First-principles data

At the r2SCAN level, carbon impurity at the CSL Σ7 (21-30)[0001] symmetric tilt boundary in close-packed hexagonal ruthenium (solute coverage of one atom per 0.61 nm²) (remark: not checked against measurements; the host has moments that may be an artifact) shows a ΔE_seg,FS from interstitial bulk Ru, minimum-energy site on either fracture surface, negative if bound of -1.64 eV.

At the r2SCAN level, nitrogen at the coincidence-lattice interface of ruthenium (0001) with the titanium-terminated (111) face of TiN (1 solute per 1.01 nm², 16:13 surface unit cell match, twist angle 13.9°, TiN strain 0.3% and 0.3%) (remark: not checked against measurements; an idealized interface, with no sites tried inside the TiN; the conductor would break within itself first) shows a free-surface segregation energy (interstitial, bulk Ru reference, solute on the TiN fracture face, negative = binding) of -4.52 eV.

According to r2SCAN, C at the coincidence interface of Ru(0001) with Si-terminated 3C-SiC(111) (one solute atom per 0.76 nm², matched at 4:3 surface cells, rotated by 30°, SiC strained by 1.4% and 1.4%) (remark: not checked against measurements; an idealized interface, with no sites tried inside the SiC) has an E_seg,FS (interstitial site in bulk Ru, solute on the Ru fracture surface, negative if favourable) of -1.72 eV.

At the r2SCAN level, C segregated to the coincidence interface between Ru(0001) and Ta-terminated TaN(0001) in the WC structure (1 solute per 1.01 nm², 16:13 surface unit cell match, twist angle 13.9°, TaN strain 2.2% and 2.2%) (remark: not checked against measurements; an idealized interface, with no sites tried inside the TaN; the host has moments that may be an artifact; the conductor would break within itself first) shows an E_seg,FS (interstitial site in bulk Ru, solute on the Ru fracture surface, negative if favourable) of -1.76 eV.

According to r2SCAN+rVV10, hydrogen at the coincidence interface joining Ru(0001) to a graphene bilayer (solute density one per 0.82 nm², 13:16 coincidence cell, 13.9° rotation, graphene strained by -1% and -1%) (remark: not checked against measurements; an idealized interface, with no sites tried inside the graphene) has an E_seg,FS (interstitial site in bulk Ru, solute on the Ru fracture surface, negative if favourable) of -0.97 eV.

According to r2SCAN, H solute at the Ru(0001)∥bcc-Ta(110) CSL interface (areal solute density 1/0.76 nm⁻², commensurate 6:5 surface cells, θ = 19.5°, ε(Ta) = 0.2%, -1.8%) (remark: not checked against measurements; an idealized interface, with no sites tried inside the Ta; the conductor would break within itself first) has an E_seg,FS (interstitial site in bulk Ru, solute on the Ru fracture surface, negative if favourable) of -0.95 eV.

According to r2SCAN, B at the coincidence-site-lattice interface Ru(0001)/β-Si3N4(0001) (1 solute per 1.58 nm², 25:3 surface unit cell match, twist angle 30°, Si3N4 strain 2.6% and 2.6%) (remark: not checked against measurements; an idealized interface, with no sites tried inside the Si3N4) has an E_seg,FS (interstitial site in bulk Ru, solute on the Ru fracture surface, negative if favourable) of -1.22 eV.